{"compound": "Rh_6/TiN(111)-Ti (clean surface, Ti-terminated)", "system": "lowest form found, unreacted with the surface", "method": "GGA-PBEsol", "remark": "the same calculation in r2SCAN+rVV10 missed its lab check; includes a change of the slab's own moment; a larger cell may hold a lower, longer shape; the slab's magnetism may be an artefact", "E_b = [n E_adatom/slab − E_cluster/slab − (n − 1) E_slab]/n [eV]": 0.14, "ΔE for detaching one adatom to infinite separation on the surface [eV]": 0.30}
{"compound": "cluster of 6 Co atoms on Si(111) with each top Si atom bonded to one CH3", "system": "lowest form found, unreacted with the surface", "method": "r²SCAN+rVV10", "remark": "this method missed its lab check; an atom lies within the surface; includes the cost of raising sunken adatoms to the surface; a larger cell may hold a lower, longer shape; rests on an intact structure that is metastable against reacting with the surface", "E_b = [n E_adatom/slab − E_cluster/slab − (n − 1) E_slab]/n [eV]": -0.59}
{"compound": "W_2 on α-cristobalite SiO2(101) with 4.9 F/nm²", "system": "lowest form found, unreacted with the surface", "method": "r²SCAN+rVV10", "remark": "this method missed its lab check; rests on an intact structure that is metastable against reacting with the surface; the flat form isn't level", "E_b = [n E_adatom/slab − E_cluster/slab − (n − 1) E_slab]/n [eV]": 2.16, "ΔE for detaching one adatom to infinite separation on the surface [eV]": 4.32, "formation energy per metal atom (reference: bulk metal) [eV]": 5.94, "energy released per atom on forming the adsorbed cluster from free gas-phase atoms (positive if exothermic) [eV]": 2.41}